{"compound": "rhombohedral magnesium lanthanum chromium oxide (MgLa2CrO6)", "space_group": "R-3", "system": "-1.6% isotropic strain within the (0001) plane", "method": "PBEsol+DMFT", "max. long-lived d moment (PM state) [μ_B]": 1.943, "highest instantaneous on-site magnetic moment of the d electrons [μ_B]": 2.283}
{"compound": "beta-NbPt3", "system": "-2.4% isotropic strain within the (010) plane", "method": "PBEsol+DMFT", "max. long-lived d moment (PM state) [μ_B]": 0.062, "highest instantaneous on-site magnetic moment of the d electrons [μ_B]": 1.707, "QP mass enhancement": 1.047}
{"compound": "cubic LiNbIrAl intermetallic", "space_group": "F-43m", "method": "PBEsol+DMFT", "max. long-lived d moment (PM state) [μ_B]": 0.031, "highest instantaneous on-site magnetic moment of the d electrons [μ_B]": 1.723}
{"compound": "tetragonal Fe2PtMnNi4 intermetallic", "space_group": "P4/mmm", "method": "PBEsol+DMFT", "max. long-lived d moment (PM state) [μ_B]": 3.104, "highest instantaneous on-site magnetic moment of the d electrons [μ_B]": 3.384}